Computed values

Crystal & Symmetry & Case & Theory & Remark & Result \\
\hline
NH3 adsorbed on Mo(110) precovered with 2.7 N(CH3)2 per nm² & - & 1.12 nm² cell & rev-vdW-DF2 & - & minimum bond length from adsorbed-species nitrogen to surface molybdenum 2.31 angstrom; maximum N-H bond length within the adsorbate 1.03 angstrom \\
elementary step CH$_3$C(CH)NCHC* + * → CH$_3$C(CH)N* + CHC* on Si-terminated CoSi$_2$(111) & - & - & harmonic transition-state theory on optB88-vdW//rev-vdW-DF2 & the same calculation in rev-vdW-DF2 missed its lab check on barriers & log10 of the forward rate constant in s⁻¹ at 200 °C 0.5; log10 of the forward rate constant in s⁻¹ at 300 °C 3.0; log10 of the forward rate constant in s⁻¹ at 400 °C 4.7; log10 k$_b$ (s⁻¹ per site, unit coverages) at 300 °C 4.1 \\
bare Co(0001) slab & - & reaction WCl5 → WCl4* + Cl*, surface cell area 0.84 nm², p = 10 Pa & transition-state theory on optB88-vdW//r2SCAN+rVV10 & r2SCAN+rVV10 missed its lab check on sticking probabilities; its electronic state is in doubt & Arrhenius E$_a$ of the reaction from the adsorbed state at 250 °C 0.11 eV; log10 of the first-order rate constant for reaction of the adsorbed species, in s⁻¹, at 250 °C 11.3; log10 k$_r$ (reverse reaction, k$_r$ in s⁻¹) at 250 °C 6.8; lg(r$_f$ / s⁻¹) per site, reverse reaction excluded, T = 250 °C 4.1 \\
Si & - & defect pair of carbon on a lattice site and the vacancy, charge -1, spin 1/2, about Cs symmetry, nucleus: Si with 3 Si at 2.37 to 2.49 Å, 3.66 Å from the atom with the most spin, mean of 2 alike & PBEsol on HSE06 geometries & - & N↑ − N↓ in the atom's Voronoi cell 0.028 electrons \\
isolated system of one neutral manganese atom and one neutral zirconium atom & - & lowest electronic state found, interaction energy divided by the bare nuclear Coulomb repulsion & scalar-relativistic r2SCAN & not checked against measurements & V(r)/[Z₁Z₂e²/(4πε₀r)] at a separation of 0.25 Å 0.178; V(r)/[Z₁Z₂e²/(4πε₀r)] at a separation of 0.3 Å 0.141; V(r)/[Z₁Z₂e²/(4πε₀r)] at a separation of 0.35 Å 0.109; V(r)/[Z₁Z₂e²/(4πε₀r)] at a separation of 0.4 Å 0.0867; V(r)/[Z₁Z₂e²/(4πε₀r)] at a separation of 0.45 Å 0.0701; V(r)/[Z₁Z₂e²/(4πε₀r)] at a separation of 0.5 Å 0.0570 \\
otherwise clean silicon (001)-(2×1) surface & - & reaction H* + H* → H2(g) (recombinative desorption) at neighbouring atoms of two dimers in one row (Si-H and C-H), cell cross-section 2.36 nm² parallel to the surface & HSE06-D3(BJ)//r2SCAN+rVV10 & not checked against measurements; a state with two lone dangling bonds may have a lower, spin-polarized form & ΔE$_{rxn}$ (separated products) 2.01 eV; ΔE$_r$ to the adsorbed product state, prior to desorption 1.94 eV; energy cost of desorbing the gaseous product from the surface 0.07 eV \\
RuAl & Pm-3m & fluorine interstitial migration & r²SCAN & not checked against measurements & migration barrier for 3D diffusion without ZPE correction 0.11 eV; zero-point-corrected energy barrier to three-dimensional migration 0.09 eV \\
Ni & Fm-3m & solute Cd on the (111) surface, unreconstructed vicinal (332) surface, close-packed B-type steps (triangular microfacet), terrace width 11.3 Å, one Cd per 7.3 Å of step length, relative to Cd substituting for a surface Ni atom at the terrace center & r2SCAN+rVV10 on rescaled PBEsol geometries & not checked against measurements & relative energy of the solute on a step-edge Ni lattice site -0.40 eV; site energy E$_{site}$ of an impurity substituting for an outermost-layer Ni atom at the bottom of the step 1.06 eV; energy of the adatom site at the step, with the extra Ni atom at its bulk chemical potential -0.30 eV; relative energy of the adatom-on-terrace configuration (additional Ni atom taken at the bulk energy per atom) 0.15 eV \\
bare m-ZrO$_2$(-111) surface & - & ordered monolayer of the phosphonic acid C2H7O3P (R-PO(OH)2 → RPO3H* + H*, R = ethyl, H* on a surface anion) & rev-vdW-DF2 & not checked against measurements; a small difference, which magnifies errors; at one density or more, a proton has passed between the heads, so the equation gives their average form; at one density or more, protons moved, so the layer isn't quite the equation's product & reaction energy ΔE$_r$ per molecule inserted into the monolayer (from 2.25 to 4.51 molecules/nm², negative if downhill) -2.0 eV \\
bare Ru(0001) slab & - & reaction [C2H5S]* + Hf(NMe2)4 → NMe2* + [C2H5S]Hf(NMe2)3 (Hf(NMe2)4 = tetrakis(dimethylamido)hafnium) at a full inhibitor layer of diethyl sulfide (bound by Et2S → C2H5S* + C2H5*; 2.5 per nm²), surface cell area 1.57 nm², p = 10 Pa & transition-state theory on rev-vdW-DF2//r2SCAN+rVV10 & not checked against measurements; no saddle was found; the products lie above the transition state; with estimated vibrations & common logarithm of the net per-site reaction rate in s⁻¹ at 150 °C, competition from other reactions ignored -20.2; common logarithm of the net per-site reaction rate in s⁻¹ at 250 °C, competition from other reactions ignored -15.8; common logarithm of the net per-site reaction rate in s⁻¹ at 350 °C, competition from other reactions ignored -12.8 \\
an extra K atom in amorphous Ga2O3 & - & Fermi level at mid-gap & PBEsol on r2SCAN geometries & not checked against measurements; a learned potential made the glass & energetically favored charge state 1 e \\
the gas-phase reaction GeEt4 + NH3 → GeEt3(NH2) + C2H6 & - & - & transition-state theory on CCSD(T)//PBE0-D3(BJ) & not checked against measurements; the barrier from the reactants' complex may be much higher & log10(k$_{obs}$/s⁻¹) under pseudo-first-order conditions, 100 Pa co-reactant, 200 °C -23.8; log10(k$_{obs}$/s⁻¹) under pseudo-first-order conditions, 100 Pa co-reactant, 300 °C -19.1; log10(k$_{obs}$/s⁻¹) under pseudo-first-order conditions, 100 Pa co-reactant, 400 °C -15.8 \\
Rh(111) (clean surface) & - & Si atom (in C4H12N2Si; bonded to 2 N, and to 3 Rh of the surface) of reacted SiH2(NMe2)2 (split into C4H12N2Si (on Rh) and 2 × H (on Rh)), adsorbate coverage of 1.01 per nm² & r2SCAN on r2SCAN+rVV10 geometries & other products may be lower & Q$_{Bader}$ of Si (ground state) 2.20 e; Bader charge of Si with the core hole (hole charge included) 1.42 e; Bader electron gain ΔN of the adsorbate in response to core ionization (overestimates the transferred charge) 1.51 \\
Cl-precovered (5.9 atoms/nm²), Si-terminated C54-TiSi$_2$(111) with adsorbed TiCl$_4$ & - & 1.36 nm² of surface per periodic cell & optB88-vdW//rev-vdW-DF2 & the same calculation in rev-vdW-DF2 missed its lab check on clean surfaces; the surface itself rearranges; the layer rearranges into a higher form than its reference, and a lower one may exist & adsorption energy (negative values indicate binding) -0.73 eV; ΔE$_{ads}$ relative to the clean surface (positive = weaker adsorption) 0.06 eV \\
a-Si$_3$N$_4$ with an areal density of 4.3 per nm² for NH$_2$ and 4.3 per nm² for NH & - & reaction Ru(tmm)(CO)3 → Ru(tmm)(CO)2* + CO (Ru(tmm)(CO)3 = tricarbonyl(trimethylenemethane)ruthenium), surface cell area 1.16 nm², p = 10 Pa & transition-state theory on r2SCAN+rVV10 & this method missed its lab check on sticking probabilities; its edge-sharing tetrahedra may be unusually reactive; one patch of a glass that a learned potential made; the slab has a lower form & Arrhenius E$_a$ of the reaction from the adsorbed state at 250 °C 1.58 eV; log10 of the first-order pre-exponential factor for reaction of the adsorbed species in s⁻¹ at 250 °C 13.0; log10 of the first-order rate constant for reaction of the adsorbed species, in s⁻¹, at 250 °C -2.2; log10 k$_r$ (reverse reaction, k$_r$ in s⁻¹) at 250 °C 5.2; log10 of the reactive sticking probability at 250 °C -13.8 \\
aqueous cleavage of the B-N bond of B(OH)2-NHB(NH2)2 (a cluster model of boron nitride) by water & - & associative reaction in pure water with 3 more waters included explicitly & LC-ωPBE-D3(BJ)/SMD//B3LYP-D4 & this method missed its lab check; in ωB97M-V/SMD it lies below a neighboring minimum, so is no barrier from that side & Gibbs free energy change at 25 °C from the separated reactants to transition state 1 (B-O bond-forming step) 60.1 kJ/mol \\
NH/HfN(100), Hf/N-terminated surface & - & 1.03 nm² of surface per periodic cell & rev-vdW-DF2 & at best metastable in rev-vdW-DF2; the program warned about an electronic state; may be far too high, as forms that rebuild the surface were set aside & eΦ at an adsorbate coverage of 5.8 per nm² 4.37 eV; mean Bader partial charge summed over each adsorbate, at 5.8 adsorbates per square nanometer -1.05 e \\
amorphous mixed oxide of indium, gallium and zinc in the atomic proportions 2:1:1 & - & Ga atom (bonded to 4 O; 2.81 Å from the defect) at interstitial H (charge +1; as a hydroxyl; nearest metals Ga at 2.3 Å, In at 2.4 Å, Ga at 2.5 Å, Ga at 2.8 Å and In at 3.0 Å) & r²SCAN & not checked against measurements; a learned potential made the glass; without the cell's charged background, about 0.2 eV higher per unit of positive charge; with the core hole its sign may differ & initial-state contribution to the Ga 1s binding energy shift from the average over Ga atoms in the defect-free film 0.12 eV; initial-state chemical shift of the Ga 1s XPS binding energy from the same atom's defect-free value 0.20 eV \\
gas-phase reaction ZnH(OEt) → Zn + EtOH & - & - & ωB97M-V//PBE0-D3(BJ) & not checked against measurements & molar enthalpy of reaction, Δ_rH_m, at 298 K 23.5 kJ/mol; free energy change ΔG for the reaction at 298 K, 1 bar -7 kJ/mol; free energy change ΔG for the reaction at 500 K, 1 bar -28 kJ/mol; free energy change ΔG for the reaction at 700 K, 1 bar -50 kJ/mol \\
isolated system of one neutral nitrogen atom and one neutral lanthanum atom & - & lowest electronic state found, relative to the separated-atom limit & scalar-relativistic PBE0 & not checked against measurements & V(r = 0.5 Å) 775.3 eV; V(r = 0.6 Å) 440.2 eV; V(r = 0.7 Å) 266.3 eV; V(r = 0.8 Å) 165.4 eV; V(r = 0.9 Å) 100.4 eV; V(r = 1 Å) 57.76 eV \\
an O vacancy in amorphous InGaZnO4 of low density (4.75 g/cm³) & - & Fermi level at the conduction band minimum, against ½O2 & HSE06 (relaxed in HSE06) & a learned potential made the glass; not checked against measurements & σ(E$_f$) over sites, q = +2 0.66 eV; σ(E$_f$) over sites, q = 0 0.50 eV \\
elementary step AlH(CH$_3$)$_2$Cl* → AlH(CH$_3$)Cl* + CH$_3$* on θ-CuAl$_2$(001) with Al termination & - & - & RPBE//rev-vdW-DF2 & this method puts whole depositions too far uphill; an adsorbate has partly split & reaction energy relative to isolated adsorbed species, without coadsorbate interactions -0.26 eV \\
the aqueous cleavage of the Ge-H bond of Ge(OH)3-H by F⁻ & - & 3 further explicit waters, etchant at 1 mol/L, associative path & ωB97M-V/C-PCM//B3LYP-D4 & this method missed its lab check; ωB97M-V's barriers for Ge and SiGe are far above those from measured etch rates & Gibbs free energy of activation ΔG‡ at 25 °C for the greatest climb from the reactants or any previously reached minimum 130.8 kJ/mol; log10 of the Eyring rate constant per bond (s⁻¹) at 25 °C and 1 M etchant -10.1 \\
polar orthorhombic (Pca21) ZrO$_2$ with Er on 18.8% of the cation sites and compensating vacancies on 4.69% of the O sites & - & at zero stress, single quasirandom Zr$_{26}$Er$_6$O$_{61}$ supercell without domain walls, tensor axes: 1 long axis, 3 along P (P = 0 in fluorite) & r2SCAN+rVV10 & not checked against measurements; the polar phase is strongly distorted; a more distorted form of the stress-free polar phase is lower & elastic constant C$_{11}$ 304 GPa; elastic constant C$_{22}$ 382 GPa; elastic constant C$_{33}$ 386 GPa; elastic constant C$_{23}$ 132 GPa; elastic constant C$_{13}$ 102 GPa; elastic constant C$_{12}$ 125 GPa \\